DFT results

NaAuF4 (sodium tetrafluoroaurate) [I4/mcm]
functional: PBE0
ΔE_f: -1.8 eV/atom

HfZr4N4 [C2/m]
functional: r2SCAN meta-GGA
ΔE_f: -1.7 eV/atom

RaCaMgAs2 [Cmc21]
functional: r²SCAN+rVV10
ΔE_f: -1.3 eV/atom

Tb6As5 [C2/m]
functional: r2SCAN meta-GGA
ΔE_f: -1.6 eV/atom